Calculated properties

According to DFT (r2SCAN), Co substituting for Si at the coincidence interface of tetragonal WSi2(110) with Ti-terminated TiN(111) (one solute atom per 0.71 nm², matched at 4:9 surface cells, rotated by 0.2°, TiN strained by 1.2% and 0.4%) (remark: not checked against measurements; an idealized interface, with no sites tried inside the TiN; may not be fully relaxed) has a solute segregation energy to the energetically preferred site from a substitutional site in bulk WSi₂ (negative if bound) of -0.71 eV. According to DFT (PBEsol), Al on the W site at the (112)[11̄0] symmetric tilt grain boundary in C11b WSi₂ (solute concentration at the boundary of 1 atom/0.82 nm²) (remark: not checked against measurements) has a solute segregation energy to the energetically preferred site from a substitutional site in bulk WSi₂ (negative if bound) of -1.33 eV.